Calculated properties

Formula & Symmetry & Case & Method & Remark & Core-level O 1s binding-energy shift (relative to the same site in the perfect crystal) [eV] & Core-level O 1s binding-energy shift (relative to the mean over O's sites in the perfect crystal) [eV] \\
\hline
monoclinic HfO2 & P21/c & Sc on Hf's site next to a vacancy of O, charge +1, on the O site with 3 Hf at 2.04 to 2.14 Å, atom: O with 2 Hf at 2.00 to 2.10 Å and 1 Sc at 2.14 Å, 2.1 Å from the defect & PBEsol ΔSCF on r2SCAN geometries & such values missed their lab check & 0.19 & -0.05 \\